MgRu2O6 [P321, #150] / r²SCAN / 4d orbital population per Ru atom (occupied states): 5.6 / band center ε_4d − EF of occupied Ru states: -4.56 eV / 2p orbital population per O atom (occupied states): 4.9 / band center ε_2p − EF of occupied O states: -3.96 eV
C18H15NO4 [P-1, #2] / r2SCAN+rVV10 / 2p orbital population per N atom (occupied states): 3.6 / centroid of the occupied N 2p PDOS (E_VBM = 0): -6.04 eV
Mg6Se5S [C2/m] / r²SCAN / 4p orbital population per Se atom (occupied states): 5.4 / centroid of the occupied Se 4p PDOS (E_VBM = 0): -2.07 eV / 3p orbital population per S atom (occupied states): 5.5 / centroid of the occupied S 3p PDOS (E_VBM = 0): -2.47 eV
La8InAl7O24 [Pm-3m, #221] / r²SCAN / 5d orbital population per La atom (occupied states): 1.1 / centroid of the occupied La 5d PDOS (E_VBM = 0): -2.60 eV / 4f orbital population per La atom (occupied states): 0.2 / centroid of the occupied La 4f PDOS (E_VBM = 0): -1.63 eV / 5s orbital population per In atom (occupied states): 0.4 / centroid of the occupied In 5s PDOS (E_VBM = 0): -6.18 eV